Computed values

## In3Pd (Cmcm)
GGA-PBEsol results
formation energy: -0.14 eV per atom

## InAl2As3 (Imm2), at 1 GPa
PET-OMat-S+D3(BJ) (machine-learned potential) results
volume: 24.1 Å³ per atom

## AgNaO2 (C2/m)
GGA-PBEsol results
formation energy: -0.75 eV per atom

## As2B5Bi2Sb (R3m), (0001)-plane biaxial strain: -1%
r²SCAN results
strain normal to the (0001) plane: 0.265 %

## Mo5Sn (Cmmm)
HSE results
calculated band gap: 0.00 eV

## AuBiLaNa (F-43m)
WC results
remark: doubtful: the gap is so narrow that the bands may be inverted
electron effective mass: 0.12 electron masses

## CsLiMgS2 (I-4m2)
TM results
volume: 24.0 Å³ per atom

## Ag3Cl4Cu (I-42m), (100)-plane biaxial strain: +2.4%
HSE results
volume: 25.7 Å³ per atom

## GaMnSi (I4/mmm), (001)-plane biaxial strain: +2%
SevenNet-0 (machine-learned potential) results
volume: 13.8 Å³ per atom

## Co6GaSi4Zn (P6/mmm)
r²SCAN results
remark: doubtful
formation energy: -0.27 eV per atom

## Cu2GeSiSr (I4mm)
r2SCAN+D3(BJ) results
remark: doubtful: it includes the strain energy of another functional's geometry
formation energy: -0.40 eV per atom

## AgAl7 (Fmmm)
HSE results
remark: doubtful: it includes the strain energy of another functional's geometry
formation energy: 0.02 eV per atom

## kotulskite (palladium monotelluride), under uniaxial strain of -2.25% in the [0001] direction, other dimensions fixed
GGA-PBEsol results
density of states within about 0.2 eV of the Fermi level: 0.501 states/eV per atom
mean Fermi velocity: 5.987 10⁵ m/s
energy relative to the unstrained cell: 6.075 meV/atom
uniaxial stress, positive in tension: -4.293 GPa

## ordered Ba0.5Sr0.5ZrO3 (R3)
r²SCAN results
formation energy: -3.50 eV per atom

## Cu8NbV (Cmmm)
HSE results
calculated band gap: 0.00 eV

## ordered InSe0.5S0.5 (P2/m)
revTPSS results
hole mass (harmonic mean over directions): 0.610 m_e

## ordered In0.5Al0.5Sb (R3m)
r²SCAN results
lattice constant a: 4.498 Å
lattice constant c: 44.16 Å
density: 4.960 g/cm³
mean distance to the nearest neighbour: 2.725 Å

## Ag2FrRbTe2 (P-3m1), fixed FrKAg2Te2 cell
HSE results
calculated smallest direct gap: 1.298 eV

## K5AuO2S (P4/mmm)
DD-RSH-CAM results
calculated band gap: 4.48 eV

## Cs2LiTlCl6 (Fm-3m), +1.5% biaxial strain in the (001) plane, other dimensions held
AM05 results
calculated smallest direct gap: 1.588 eV

## La6O2Ti3 (I4/mmm)
r²SCAN results
remark: without LO-TO splitting
highest zone-center phonon: 398 cm⁻¹

## ordered Hf0.5Ti0.5Se2 (P2/m)
vdW-DF2 results
lowest optical phonon at the zone centre (negative if imaginary): -112.2 cm⁻¹

## Br3ClNaOV (P1)
rVV10 results
remark: doubtful
hole mass (harmonic mean over directions): 1.701 m_e

## LuPt2Si2 (I4/mmm), fixed LuCr2Si2 cell
PET-OMat-S (machine-learned potential) results
lowest optical phonon at the zone centre (negative if imaginary): 33.66 cm⁻¹